Task: estimate the r²SCAN result for cubic strontium zirconium trioxide [Pm-3m, #221].
Answer: formation energy -3.55 eV/atom
In experiments on SrZrO3 (Pnma), the formation enthalpy is -1778.2 kJ/mol (298 K).